{"compound": "reduced-density amorphous InGaZnO4 (ρ = 4.75 g cm⁻³)", "system": "O atom (of a hydroxyl; neighbours In at 2.18 Å (which has 5 O), In at 2.26 Å (5 O), In at 2.28 Å (5 O); H at 0.999 Å; 1.0 Å from the defect) at interstitial H (charge +1; as a hydroxyl; nearest metals In at 2.5 Å, In at 2.5 Å, Zn at 2.6 Å, In at 2.7 Å and In at 2.7 Å)", "method": "DFT (r2SCAN)", "remark": "such values missed their lab check; a learned potential made the glass", "quadrupole coupling C_Q of ¹⁷O [MHz]": -4.33, "field-gradient asymmetry η": 0.45}